Simulation summary

* Ca6TaO8 (Fm-3m), Sb substituting for Ca, 16.7% Sb: DFT (r2SCAN) mean distance from the doped site to its 6 nearest neighbours 2.680 Å, change in volume per atom 9.808 %
* TaN (P-62m), Ni substituting for Ta (6-fold site), 1 in 18: DFT (r2SCAN) (remark: doubtful: a label or description may not fit the structure that was computed) mean distance from the doped site to its 6 nearest neighbours 2.255 Å
* rock-salt lead sulphide, Sb(S), 6.25% Sb-doped: r2SCAN+rVV10 (remark: doubtful: the k-mesh, or the interpolation on it, may be too coarse) mean distance from the doped site to its 6 nearest neighbours 3.042 Å
* TiVO4 (Pca2_1, no. 29), Fe(V), 1 in every 8 substituted: hybrid DFT (HSE06) mean distance from the doped site to its 6 nearest neighbours 1.996 Å